First-principles data

r2SCAN ΔSCF on r2SCAN+rVV10 geometries gives an S atom (in CH3O3S; bonded to 3 O and C) of reacted MeSO3H (split into CH3O3S (on Si) and H (on O)) on dried non-crystalline SiO2 with strained, surface-exposed Si and free OH at an areal density of 1.4 nm⁻² (surface concentration Γ = 0.69 nm⁻²) (remark: its lab check passed, but had no case like this; one small patch, and a learned potential made the glass; the surface is metastable, as it has a lower form; other products may be lower) a S 2p3/2 core-electron binding energy (CEBE) from the adsorbate-free substrate's vacuum level on a scale anchored to one measured line of 174.91 eV.